Computed values

[r2SCAN] Ac2AgLiO4 (211) surface [P4/mmm, #123]: surface energy = 0.77 J m⁻²
[r²SCAN+rVV10] HfMg2Se8Sn2 (001) surface [P2_12_12_1, #19]: surface energy = 0.33 J m⁻²
[r2SCAN] La3Ni8P8 (103) surface [P4/mmm, #123], no spin: surface energy = 1.02 J m⁻²
[r²SCAN+rVV10] Ti3N4 [Pm-3m], (211) surface: surface energy = 1.33 J m⁻²
[PBEsol] Fe4GeSiTi2 (113) surface [P4/mmm, #123], no spin: surface energy = 3.01 J m⁻²
[r²SCAN+rVV10] α-Hg (11-23) surface (remark: perhaps lowered by a distortion): surface energy = 0.53 J m⁻²
[r²SCAN+rVV10] PdRuSbTe3 (110) surface [Pca2_1, #29]: surface energy = 0.95 J m⁻²
[r2SCAN] Ag2Li3Mg3Na4Te8 (01-11) surface [P3m1, #156]: surface energy = 0.30 J m⁻²